Benchmark for Fe2Mo3O12 (Pbcn)

Thermal expansion at 300 K: calculated: a learned potential, quasi-harmonic to first order, on a structure that the potential relaxed and DFT didn't 1.5 10⁻⁶/K | lab: -14.82 10⁻⁶/K (orthorhombic, above the phase transition, bulk dilatometric value, thermodilatometry)